CaGa4 (C2/m), dilute Si solute by DFT-r2SCAN (remark: it replaces Ga; with a chemical potential of -0.17 eV for the replaced atom) => heat of solution from its element 0.46 eV
4H-barium ruthenate (#194), isolated Al impurity by DFT-r2SCAN (remark: it replaces Ru; with a chemical potential of -1.73 eV for the replaced atom) => heat of solution from its element -6.82 eV
MoB-type tungsten monoboride, dilute carbon atom occupying a boron lattice site (CB) by DFT-r2SCAN (remark: with a chemical potential of -0.72 eV for the replaced atom) => heat of solution from its element 2.38 eV
intermetallic TbAgPb (#186), isolated Al impurity by DFT-r2SCAN (remark: it replaces Pb; with a chemical potential of -0.69 eV for the replaced atom) => heat of solution from its element -0.61 eV
molybdenum mononitride (#194), dilute oxygen atom occupying a nitrogen lattice site (ON) by DFT-r2SCAN (remark: with a chemical potential of -1.09 eV for the replaced atom) => heat of solution from its element -1.69 eV
ε-diiron nitride (#162), isolated Si impurity by DFT-r2SCAN (remark: it replaces Fe; with a chemical potential of -0.04 eV for the replaced atom) => heat of solution from its element 0.56 eV
α-MoSi2 (I4/mmm), dilute Rh solute by DFT-r2SCAN (remark: it replaces Mo; with a chemical potential of -1.41 eV for the replaced atom) => heat of solution from its element -0.18 eV
Mo2Ga2C (P63/mmc), dilute Si solute by DFT-r2SCAN (remark: it replaces Ga; with a chemical potential of -0.18 eV for the replaced atom) => heat of solution from its element -0.12 eV
beta-ditantalum nitride, dilute fluorine atom occupying a nitrogen lattice site (FN) by DFT-r2SCAN (remark: with a chemical potential of -3.08 eV for the replaced atom) => heat of solution from its element -0.44 eV
thallium europium sulfide TlEuS2 (#166), isolated Hf impurity by r2SCAN+rVV10 (remark: it replaces Eu; with a chemical potential of -5.21 eV for the replaced atom) => heat of solution from its element -6.32 eV
cobalt gallium germanide Co3Ga2Ge (#65), isolated As impurity by DFT-r2SCAN (remark: it replaces Ge; with a chemical potential of -0.21 eV for the replaced atom) => heat of solution from its element 0.23 eV
B2 CoGa (#221), isolated Cu impurity by DFT-r2SCAN (remark: it replaces Co; with a chemical potential of -0.14 eV for the replaced atom) => heat of solution from its element 0.31 eV
A15 Nb3Ge (Pm-3n), dilute Ta solute by DFT-r2SCAN (remark: it replaces Ge; with a chemical potential of -1.53 eV for the replaced atom) => heat of solution from its element -0.98 eV
hafnium palladium antimonide Hf2PdSb3 (#115), isolated Mn impurity by DFT-r2SCAN (remark: it replaces Pd; with a chemical potential of -1.09 eV for the replaced atom) => heat of solution from its element -0.17 eV
Zr5Sb3S (#193), isolated Au impurity by DFT-r2SCAN (remark: it replaces Sb; with a chemical potential of -0.97 eV for the replaced atom) => heat of solution from its element -0.58 eV
o-Fe7C3 (#62), dilute oxygen atom occupying a carbon lattice site (OC) by DFT-r2SCAN (remark: with a chemical potential of 0.0 eV for the replaced atom) => heat of solution from its element -1.25 eV
intermetallic AgAu2 (#71), isolated Hf impurity by DFT-r2SCAN (remark: it replaces Ag; with a chemical potential of -0.12 eV for the replaced atom) => heat of solution from its element -1.36 eV
orthorhombic platinum silicide, isolated Ga impurity by DFT-r2SCAN (remark: it replaces Si; with a chemical potential of -0.44 eV for the replaced atom) => heat of solution from its element -0.96 eV
niobium telluride Nb3Te4 (#176), isolated Si impurity by r2SCAN+rVV10 (remark: it replaces Te; with a chemical potential of -0.85 eV for the replaced atom) => heat of solution from its element 0.08 eV
cobalt iron selenide CoFe2Se4 (#12), isolated Al impurity by DFT-r2SCAN (remark: it replaces Fe; with a chemical potential of -0.56 eV for the replaced atom) => heat of solution from its element -1.57 eV
SrRuO3 (R-3c), dilute Ta solute by DFT-r2SCAN (remark: it replaces Ru; with a chemical potential of -1.2 eV for the replaced atom) => heat of solution from its element -8.39 eV
barium iridium silicide BaIr2Si2 (#14), isolated P impurity by DFT-r2SCAN (remark: it replaces Si; with a chemical potential of -1.85 eV for the replaced atom) => heat of solution from its element -2.11 eV
aluminum diboride (#191), dilute niobium atom occupying an aluminum lattice site (NbAl) by DFT-r2SCAN (remark: with a chemical potential of 0.0 eV for the replaced atom) => heat of solution from its element -1.54 eV
platinum ditelluride (#164), isolated Co impurity by r2SCAN+rVV10 (remark: it replaces Pt; with a chemical potential of -1.28 eV for the replaced atom) => heat of solution from its element -0.66 eV
ThCr2Si2-type SrCo2Si2, isolated Ba impurity by DFT-r2SCAN (remark: it replaces Sr; with a chemical potential of -0.36 eV for the replaced atom) => heat of solution from its element 0.20 eV
Ta2GaC MAX phase (#194), isolated Si impurity by DFT-r2SCAN (remark: it replaces Ga; with a chemical potential of -0.21 eV for the replaced atom) => heat of solution from its element 0.01 eV
zirconium silicon selenide (#129), dilute nitrogen atom occupying a selenium lattice site (NSe) by DFT-r2SCAN (remark: with a chemical potential of -1.65 eV for the replaced atom) => heat of solution from its element 0.21 eV
vanadium sulfide V5S4 (#87), isolated Al impurity by DFT-r2SCAN (remark: it replaces S; with a chemical potential of -2.64 eV for the replaced atom) => heat of solution from its element 0.66 eV
hafnium tritelluride (#11), isolated Cu impurity by r2SCAN+rVV10 (remark: it replaces Te; with a chemical potential of -0.03 eV for the replaced atom) => heat of solution from its element 0.54 eV
rutile iridium oxide, isolated Te impurity by DFT-r2SCAN (remark: it replaces Ir; with a chemical potential of -0.65 eV for the replaced atom) => heat of solution from its element 0.34 eV
La3Ni3Zn (Cmcm), dilute Mn solute by DFT-r2SCAN (remark: it replaces Zn; with a chemical potential of -0.55 eV for the replaced atom) => heat of solution from its element 0.14 eV
platinum digermanide (#58), isolated Si impurity by DFT-r2SCAN (remark: it replaces Ge; with a chemical potential of 0.0 eV for the replaced atom) => heat of solution from its element -0.12 eV